First-principles data

Task: estimate the Ziman's formula (on r2SCAN's electron-phonon coupling, with PBEsol's spin-orbit correction) result for Ge1 Sc4 Te3 in Cmmm.
Answer: rise of the phonon-limited resistivity with temperature at 300 K in r2SCAN, with any correction for spin-orbit coupling 0.364 % per K

Q: What does Ziman's formula (on r2SCAN's electron-phonon coupling, with PBEsol's spin-orbit correction) give for Al3 Ge2 Pt1 Sc3 in P-62m?
A: The rise of the phonon-limited resistivity with temperature at 300 K in r2SCAN, with any correction for spin-orbit coupling is 0.375 % per K.

Q: What does Ziman's formula (on r2SCAN's electron-phonon coupling, with PBEsol's spin-orbit correction) give for Pt6 Y1 Zr1 in P4/mmm?
A: The rise of the phonon-limited resistivity with temperature at 300 K in r2SCAN, with any correction for spin-orbit coupling is 0.349 % per K.

Q: What does Ziman's formula (on r2SCAN's electron-phonon coupling, with PBEsol's spin-orbit correction) give for Al1 Sb3 Zr5 in P6_3/mcm?
A: The rise of the phonon-limited resistivity with temperature at 300 K in r2SCAN, with any correction for spin-orbit coupling is 0.364 % per K.